Simulation summary

When Ga substituting for Cu (site 1 of 2) in kesterite Cu2ZnGeS4 (space group I-4) (1 in 8) is calculated with r²SCAN (remark: doubtful), the substitution energy is 1.8 eV.
When the I_Te defect (4-fold site) in rhombohedral Rh3Te8 (space group R-3) (site fraction 1/24) is calculated with PET-OMat-S (machine-learned potential), the substitution energy is 0.8 eV.
We ran SevenNet-l3i5 (machine-learned potential) on the In_Sn defect in tetragonal SnGe2 (space group I41/amd) (site fraction 1/10) and found that its substitution energy is 0.2 eV.
We ran PBEsol on the Pt_Hg defect in stannite Cu2HgGeS4 (space group I-42m) (site fraction 1/4) and found that its substitution energy is 0.8 eV.
When the Nb_V defect in rhombohedral Ta2V3Co (space group R-3m) (site fraction 1/12) is calculated with MS-B86bl (remark: doubtful: it includes the strain energy of another functional's geometry), the substitution energy is 0.7 eV.
When the Au_In defect in D019 Ti3In (site fraction 1/6) is calculated with HSE06, the substitution energy is 0.3 eV.
When the Pb_Ge defect in tetragonal Ti2Ge (space group I4/mmm) (site fraction 1/10) is calculated with OFR2 (remark: doubtful: it includes the strain energy of another functional's geometry), the substitution energy is 1.8 eV.
We ran PBEsol on the Li_Cu defect in rhombohedral SrAu4CuGa2 (space group R-3m) (site fraction 1/4) and found that its substitution energy is -1.2 eV.
We ran PET-MAD-S 1.6 (machine-learned potential) on W substituting for Ta in TaAs (space group I41md) (1 in 18) and found that its substitution energy is 1.5 eV.
We ran r²SCAN on the Ga_Sn defect (site 1 of 2) in monoclinic Sn6AsTe3S2 (space group C2/m) (site fraction 1/18) (remark: doubtful: it includes the strain energy of another functional's geometry) and found that its substitution energy is 0.3 eV.
When the Ag_Al defect in MoSi2-type Au2Al (site fraction 1/9) is calculated with r²SCAN, the substitution energy is 1.0 eV.
When the Ni_Li defect (site 1 of 2) in rhombohedral Li2PbGeCl6 (space group R3) (site fraction 1/6) is calculated with r²SCAN (remark: doubtful: the run may have ended in a false, metastable or unconverged electronic or spin state), the substitution energy is 4.0 eV.